cubic ScHfNiRu (#216), 99Ru Mössbauer spectrum; r²SCAN; ruthenium isomer shift referenced to metallic ruthenium 0.19 mm/s; eQV_zz(Ru) 0.00 mm/s
triclinic Ru(HF2)F4 (#2), 99Ru Mössbauer spectrum; r²SCAN+rVV10; ruthenium isomer shift referenced to metallic ruthenium -0.01 mm/s; eQV_zz(Ru) 1.46 mm/s; V_zz(Ru) 18.8 ×10²¹ V/m²; η_Q(Ru) 0.02